Simulation summary

compound, system, method, remark, binding energy (positive if bound) relative to 2 separate atoms of interstitial H 2.8 Å into the amorphous SiO2 (Fermi level at the CBM of orthorhombic Hf0.5Zr0.5O2) [eV]
near-interface O vacancy complexed with 2 H atoms at o-Hf0.5Zr0.5O2(100)/a-SiO2, "a-SiO2 side of interface 1, d = 0.6 Å", DFT-HSE06, one site in one model; not checked against measurements, -1.31